{"compound": "bare ruthenium(0001)", "system": "reaction Ru(tmm)(CO)3 → Ru(tmm)(CO)2* + CO* (Ru(tmm)(CO)3 = tricarbonyl(trimethylenemethane)ruthenium) at a full inhibitor layer of 1-hexene (bound by BuCHCH2 → C6H11* + ½ H2; 4.4 per nm²), less one molecule per cell,, A = 1.57 nm², P = 10 Pa", "method": "transition-state theory on optB88-vdW//r2SCAN+rVV10", "remark": "not checked against measurements; from a constrained structure, not a true saddle; other bonds change too; the inhibitors move aside, over an unknown barrier; the top may be a constrained point on the way into the layer; the top may be too high; with estimated vibrations", "log10 of the rate constant from the adsorbed state in s⁻¹ at 250 °C": -7.6}
{"compound": "bare copper(111)", "system": "reaction Ru(chd)(CO)3 → Ru(chd)(CO)2* + CO* (Ru(chd)(CO)3 = tricarbonyl(1,3-cyclohexadiene)ruthenium) at a full inhibitor layer of butanethiol (bound by BuSH → C4H9S* + ½ H2; 6.1 per nm²), less one molecule per cell,, A = 1.48 nm², P = 10 Pa", "method": "transition-state theory on rev-vdW-DF2//r2SCAN+rVV10", "remark": "not checked against measurements; with estimated vibrations", "log10 of the rate constant from the adsorbed state in s⁻¹ at 250 °C": -14.8}
{"compound": "amorphous HfO2 with 6.7 OH per nm²", "system": "reaction [C6H4N3]* + Hf(NMe2)4 → NMe2* + [C6H4N3]Hf(NMe2)3* (Hf(NMe2)4 = tetrakis(dimethylamido)hafnium) at a full inhibitor layer of benzotriazole (bound by benzotriazole + OH* → C6H4N3* + H2O; 4.2 per nm²), 1.19 nm² cell, gas at 10 Pa", "method": "transition-state theory on optB88-vdW//r2SCAN+rVV10", "remark": "not checked against measurements; from a constrained structure, not a true saddle; one patch of a glass that a learned potential made; with estimated vibrations", "log10 of the rate constant from the adsorbed state in s⁻¹ at 250 °C": -16.1}
{"compound": "bare W(110)", "system": "reaction Hf(OiPr)4 → Hf(OiPr)3* + OiPr* (Hf(OiPr)4 = tetraisopropoxohafnium) at a full inhibitor layer of butanethiol (bound by BuSH → C4H9S* + ½ H2; 6.1 per nm²), less one molecule per cell,, 1.48 nm² cell, gas at 10 Pa", "method": "transition-state theory on rev-vdW-DF2//r2SCAN+rVV10", "remark": "not checked against measurements; from a constrained structure, not a true saddle; the reference layer relaxed to a lower form; with estimated vibrations", "log10 of the rate constant from the adsorbed state in s⁻¹ at 250 °C": -47.2}